First-principles data

Formula & Symmetry & Theory & Result \\
\hline
cubic KAcS2 & Fd-3m & HSE06 & calculated Eg (direct) 3.56 eV; calculated SOC-corrected band gap 3.50 eV \\
cubic RbRu(CN)3 & Fm-3m & r2SCAN+rVV10 & calculated Eg (direct) 3.13 eV \\